MnFeO(BO3) [Pnma], (010) face, half a plane of MnFeO(BO3) termination above MnFeO(BO3) by r2SCAN+U -> sphere-integrated magnetic moment of the topmost manganese atoms 4.00 μ_B, sphere-integrated magnetic moment of the topmost iron atoms 3.38 μ_B, sphere-integrated magnetic moment of the topmost oxygen atoms 0.08 μ_B
Rb2Zn2AsP [P-6m2], antisite arsenic on the zinc sublattice (As_Zn), Wyckoff position 1c at (1/3, 2/3, 0), chemical potential limit giving the lowest defect formation energy by r2SCAN+rVV10 with HSE06 band edges (remark: further charges may be stable) -> formation energy E_f of the defect with charge +1 for a Fermi level at the top of the valence band 0.91 eV, formation energy E_f of the defect with charge 0 for a Fermi level at the top of the valence band 1.33 eV, formation energy E_f of the defect with charge -1 for a Fermi level at the top of the valence band 2.22 eV
RbCuO [I4/mmm], (001) face, RbCuO termination above RbCuO, from the bulk band edges by r²SCAN -> electron affinity χ 1.7 eV
La2NCl3 [Ibam], (110) surface, ending in half a plane of Cl over Cl, from the bulk band edges by HSE06 -> VBM depth below vacuum 6.7 eV